Calculated properties

| Crystal | Symmetry | System | Theory | Calculated lowest direct band-gap energy E_dir [eV] |
|---|---|---|---|---|
| strontium pyrophosphate | C2/m | shear strain of +1.12% between the [001] and [010] directions | HSE06 | 7.018 |
| sodium gallate | R3m | - | B3PW91 | 5.264 |
| Ba2AlNbO6 | Fm-3m | - | HSE06 | 4.603 |
| Na2SrPbCl6 | R3 | - | WC | 4.253 |